Computed values

Formula	Functional	Remark	Migration barrier of the pair of substitutional Cu and a vacancy on Ru sites (along [3-1-20]) [eV]	Migration barrier of the pair of substitutional Cu and a vacancy on Ru sites (along [-15-40]) [eV]
Cu diffusion along the Σ7 (0001) twist grain boundary in hcp Ru	RPBE	the same calculation in r2SCAN missed its lab check	1.57	1.57